Computed values

crystal  symmetry  method  lattice constant a [Å]  lattice constant c [Å]  density [g/cm³]  mean distance to the nearest neighbour [Å]  shortest distance between two atoms [Å]
trigonal Li2AlGa2As  P3m1  DFT (PBEsol)  4.282  6.768  3.943  2.647  2.523